First-principles data

* InGaZnO4 (amorphous, low density, 5.24 g/cm³), In atom (bonded to 5 O; 3.09 Å from the defect) at an O vacancy (charge 0; the missing O was bonded to 1 In, 1 Ga and 1 Zn; nearest metals Zn at 1.6 Å, Ga at 1.8 Å, In at 2.5 Å, Zn at 2.6 Å and In at 3.1 Å): r2SCAN (remark: such values missed their lab check, which had only other elements; a learned potential made the glass; the sign means little, as η is near 1) ¹¹⁵In NQCC (C_Q) -158 MHz, EFG tensor asymmetry 0.99
* a single Ru adatom at an A step (with a square microfacet), with In in every third site of its edge, of Ru(0001): transition-state theory on RPBE with PBEsol's prefactor (remark: the same calculation in r2SCAN+rVV10 missed its lab check on barriers; the adatom is metastable, as it's lower once it enters or rearranges the surface; the added element's arrangement is assumed) jump rate per path parallel to the step at its foot, 25 °C 1.8e-11 s⁻¹, jump rate per path parallel to the step at its foot, 100 °C 1e-06 s⁻¹, jump rate per path parallel to the step at its foot, 250 °C 0.26 s⁻¹, jump rate per path parallel to the step at its foot, 400 °C 260 s⁻¹
* zinc-blende GeSi [F-43m], Ce on Si's site: DD-RSH-CAM nearest-neighbour Ce–Ge distance, charge state +1 2.77 Å, cerium displacement from the lattice site in the +1 charge state 1.18 Å, nearest-neighbour Ce–Ge distance, charge state -1 2.79 Å, cerium displacement from the lattice site in the -1 charge state 1.16 Å
* non-crystalline HfO2 with 6.7 surface OH groups per square nanometer, reaction [C4H9S]* + HfI4 → I* + [C4H9S]HfI3 at a full inhibitor layer of butanethiol (bound by BuSH + OH* → C4H9S* + H2O; 3.3 per nm²), 1.19 nm² surface unit cell: r2SCAN+rVV10 (remark: not checked against measurements; one patch of a glass that a learned potential made) reaction energy including product desorption, relative to the separated reactants -0.08 eV
* α-cristobalite SiO2 (101) with silanol number αOH = 4.9 nm⁻² (single silanols), C atom (in C10H12HfLaO3; bonded to H, 2 C and La; one of 10 alike) of the adsorbed product of the step Hf-O-H* + LaCp3 → Hf-O-La(C5H5)2* + CpH (earlier: HfCl4 binds at O-H and loses Cl as HCl, then H2O replaces the grafted group's Cl with OH, releasing HCl (three times)), surface coverage 0.61 nm⁻²: r2SCAN+rVV10 (remark: the product may have lower forms) bonded C–H distance 1.08 Å, bond distance R(C–C) 1.42 Å, bonded C–La distance 2.81 Å, Δz above the uppermost heavy atom of the adsorbate-free surface 1.9 Å
* thermal ALD of TiSi2 on Si-terminated C54-TiSi2(111) from Ti(N(CH3)2)4, then SiH4, then H2, doses: 10 Pa for 2 s then 100 Pa for 10 s then 100 Pa for 10 s, with 5 s purges: a mean-field microkinetic model on optB88-vdW//rev-vdW-DF2 (worse than guessing on published processes) (remark: this model missed its lab check; growth from the precursor alone may be false; the model has no sink for the precursor's carbon, so any that stays limits growth; saturation is unsure, as dense layers rebuild the surface; no growth of TiSi2, with solid SiC favoured; that may be false, as this functional puts deposition too far uphill) net GPC (Si, 100 °C) 0.00 atoms/nm², net GPC (Ti, 100 °C) 0.00 atoms/nm²
* interstitial H near the interface of pseudomorphic Si0.75Ge0.25 on Si(001), 4.1 Å into the Si from interface 1, bonded to 2 Si at charge +1, bonded to 1 Si at charge -1: r2SCAN (remark: one site in one model; its depth differs with its charge; the same calculation in HSE06 missed its lab check) ε(+1/-1) − E_VBM, Si0.75Ge0.25 0.31 eV
* gas-phase dissociative ionization e⁻ + InMe2(nBu) → InMe2⁺ + nBu + 2 e⁻: B2GP-PLYP-D3(BJ)//ωB97X-D3(BJ) (remark: not checked against measurements) thermochemical threshold Eth(0 K) 8.30 eV
* one Cl2 molecule on free-standing single-layer graphene with one N-substituted nanopore (six C atoms of one ring removed, 6 edge C → N): rev-vdW-DF2 on r2SCAN+rVV10 geometries (remark: r2SCAN+rVV10 missed its lab check on the few such cases measured) physisorption energy (negative if bound) -0.390 eV, E_ads at the in-pore minimum (free-gas reference, negative if exothermic) 0.297 eV
* Ga dangling bond (backed by two Sb and one O) with added H near the interface of Al2O3 on Ga-terminated GaSb(001), 0.0 Å below interface 1 on the GaSb side, top Al2O3/cation-terminated GaSb(001) interface: r2SCAN (remark: one site in one model; a lower structure may be missing; not checked against measurements) reaction energy ΔE of passivation by atom exchange with H2 molecules, for a Fermi level in the middle of the GaSb band gap (ΔE < 0 if exothermic) -0.58 eV
* Si(111) with one Cl on each top Si atom, etch step (*Si)3SiCl + Cl(g) → (*Si)2SiCl2 + *Si• (Cl• breaking the Si-Si back bond), surface unit cell of 1.15 nm²: r2SCAN+rVV10 equilibrium length of the newly formed Si-Cl bond in the optimized product structure 2.07 Å
* H* + TaI2* → HI* + TaI* on Si-terminated TaSi2(10-12): RPBE//rev-vdW-DF2 (remark: the surface itself rearranges) Ea relative to separately adsorbed reactants 0.96 eV